Computed values

rock-salt PuBi was studied in DFT (PBEsol), where its room-temperature resistivity equals 54.0 μΩ·cm.

Within DFT (r2SCAN), ScTaO₄ (Pnc2) (temp. 600 K) is found to have a cubic-to-harmonic force ratio in percent at classical thermal displacements of 19, a percent of heat-carrying phonon scattering due to four-phonon processes of 6 and a coherences' conductivity κ_C as a percentage of total lattice thermal conductivity of 15.

Electrons in Ga7AlSb8 (F-43m) was studied in r2SCAN + SOC (remark: The undoped crystal's own electrons and holes change the coefficient by 10 μV/K or more up to 10¹⁸ per cm³ at 600 K and up to 10¹⁹ at 900 K, and the second set's often at heavier doping and lower temperature too. Those values hang on the gap, and on giving electrons and holes the same relaxation time. r2SCAN usually makes a gap too narrow. HSE06 gives these bands a gap of 0.76 eV), where its Seebeck coefficient (1e+18 cm⁻³ doping, 600 K) equals -376 uV/K, its Seebeck coefficient (1e+19 cm⁻³ doping, 600 K) equals -257 uV/K and its Seebeck coefficient (1e+20 cm⁻³ doping, 600 K) equals -128 uV/K.

AgBS2 (C2/c) was studied in r2SCAN and r2SCAN+rVV10 (remark: has imaginary modes), where its electronic contribution to the dielectric constant equals 5.93, its refractive index n equals 2.44, its birefringence equals 0.261, its reflectivity below the band gap equals 0.175, its electronic polarizability α_e equals 10.9 Å³ per formula unit and its ω_LO,max equals 723 1/cm.

Within r2SCAN + SOC, n-type conduction in MgTiN₂ (R3̄m) (remark: The undoped crystal's own electrons and holes change the coefficient by 10 μV/K or more up to 10¹⁸ per cm³ at 600 K and up to 10¹⁹ at 900 K, and the second set's often at heavier doping and lower temperature too. Those values hang on the gap, and on giving electrons and holes the same relaxation time. r2SCAN usually makes a gap too narrow. HSE06 gives these bands a gap of 1.27 eV) is found to have a maximum power factor divided by relaxation time at 300 K of 13 ×10¹⁰ W/(m K² s), a maximum power factor divided by relaxation time at 600 K of 34 ×10¹⁰ W/(m K² s) and a maximum power factor divided by relaxation time at 900 K of 61 ×10¹⁰ W/(m K² s).

OsTe2 (Pnnm) was studied in HSE06 + SOC, where its intrinsic charge-carrier density (n_i, 600 K) equals 1.6e+15 per cm³ and its intrinsic charge-carrier density (n_i, 900 K) equals 1.1e+17 per cm³.

NaSrP₃O₉ (P1̄) was studied in DFT (r2SCAN) (remark: without LO-TO splitting), where its highest Γ-point phonon frequency equals 1294 1/cm.

LiMnPO₄ (Cmcm) was studied in r2SCAN+U, where its P–O nearest-neighbor distance equals 1.53 Å, its Li–O nearest-neighbor distance equals 1.98 Å and its Mn–O nearest-neighbor distance equals 2.13 Å.